Calculated properties

With vdW-DF3-opt1, we obtain for the point defect Sb_Ge (site 2 of 3) in Ti₃Nb₃Ge₄ (space group No. 5) (1 of 12 replaced) (remark: doubtful: it includes the strain energy of another functional's geometry) a substitution energy of 1.38 eV. Calculations on the point defect Sc_Pd in Pd₃In (space group No. 221) (1 of 24 replaced) with WC (remark: doubtful: it includes the strain energy of another functional's geometry) yield a substitution energy of -2.32 eV. With WC, we obtain for NaLi₂Lu₃Rh₃Sb₃ (space group No. 44) (remark: doubtful: it includes the strain energy of another functional's geometry) an enthalpy of formation of -0.74 eV/atom. Calculations on the point defect Cuᵢ⁰ in MgSnO₂ (space group No. 39) (32-atom cell, chemical potentials of the pure elements) with rVV10 yield an energy of formation of 2.01 eV. With optB88-vdW, we obtain for a two-dimensional (2D) nanosheet of SnO₂ (space group No. 164) (1-layer-thick film) an electron affinity of 6.06 eV. In the lab, SnO2 (P42/mnm) shows an electron affinity of 4.3 eV. With TM, we obtain for Ca₂Pd₄Ga₃Si (space group No. 115) an enthalpy of formation of -0.67 eV/atom. Calculations on the (101) surface of Fe8N (space group I4/mmm) (16.5 Å film) with HSE06 hybrid DFT (remark: doubtful: it includes the strain energy of another functional's geometry) yield a γ_surf of 2.26 J/m2. With r2SCAN meta-GGA, we obtain for the (1 1 0) face of Nb₅Te₄ (space group No. 87) (21.8 Å slab) a γ_surf of 0.38 J/m2. With DFT (PBEsol), we obtain for the (0 0 1) face of Au₈Cu (space group No. 139) (7.9 Å slab) a γ_surf of 1.28 J/m2. Calculations on Sc₂FeSi₂ (space group No. 12) with HISS yield a calculated VBM–CBM gap of 0.00 eV. Calculations on Mg₂Ge₂PSb₂As (space group No. 5) with mTASK (remark: doubtful) yield an effective mass of electrons of 0.35 m₀. Calculations on the (1 0 0) face of PrCo₂Si₂ (space group No. 139) (3.9 Å slab) with r2SCAN meta-GGA yield a magnetization M of 0.22 Bohr magnetons per atom. With HSE06 hybrid DFT, we obtain for Ta substituting for W in HfW2O8 (space group P-3m1) (1 in 6) (remark: doubtful: it includes the strain energy of another functional's geometry) a substitution energy of 0.43 eV. With HSE06 hybrid DFT, we obtain for the (101̄1) face of Ti₂Au₂C (space group No. 166) (5.2 Å slab) a density of states N(E) averaged over approximately EF ± 0.2 eV of 0.303 states/eV per atom. With r²SCAN+D3(BJ), we obtain for a two-dimensional (2D) nanosheet of SbSeCl (space group No. 156) (4-layer slab) (remark: doubtful) a work function Φ of 4.36 eV. With DFT (PBEsol), we obtain for MgLaAg₂ (space group No. 194) a density of states N(E) averaged over approximately EF ± 0.2 eV of 0.850 states/eV per atom. Calculations on TiPtCuAl (space group F-43m) with PET-OMat-S (machine-learned potential) yield a lowest q = 0 optical phonon frequency ν_opt (minus sign if imaginary) of 89.42 1/cm. Calculations on GaAl₃As₂Sb₂ (space group No. 156) with HSE06 hybrid DFT yield a calculated VBM–CBM gap of 0.41 eV. With PET-OMat-S (machine-learned potential), we obtain for the (010) surface of Y6Rh5Pd (space group Cmmm) (7.2 Å film) a γ_surf of 1.18 J/m2. Calculations on a (010) thin film of SrYAuSe₃ (thickness: approx. 8 Å, indexing: ordered cell) with rev-vdW-DF2 yield an ionisation energy of 5.69 eV. With r²SCAN+rVV10, we obtain for the point defect Ni_Pt in Mo₅RuPtAl (space group No. 25) (1 of 4 replaced) a substitution energy of 0.69 eV. Calculations on Ba₃Au₃Ag₂ (space group No. 63) with r²SCAN+D3(BJ)-ATM yield an enthalpy of formation of -0.60 eV/atom. With HSE06 hybrid DFT, we obtain for a neutral Hg interstitial in CdHg3ZnS5 (space group Cm) (30-atom cell) a calculated largest spacing between adjacent energy levels near the Fermi level of 0.802 eV and a calculated energy gap between occupied and unoccupied states of 0.802 eV. Calculations on Cu substituting for Pt (next to 2 Ga, 8 Pt and 2 Y) in YPt6Ga (space group P4/mmm) (1 in 24) with r²SCAN+SOC (remark: doubtful: it includes the strain energy of another functional's geometry) yield a substitution energy of 0.26 eV.